First-principles data

We ran r2SCAN+rVV10 on a bilayer of MoSSe (Se-Mo-S from the bottom) on WSe2 midway between AbA BaB and AbA CbC stacking (stacking listed bottom to top, anions in uppercase, layers strained to a common in-plane lattice constant) (remark: not checked against measurements) and found that its ΔE_tot w.r.t. AbA BaB stacking is 23.47 meV per unit cell, its vertical distance between the nearest atomic planes of adjacent layers is 3.420 Å and its electrostatic potential step Δφ across the slab (vacuum above minus below) is -755.1 mV.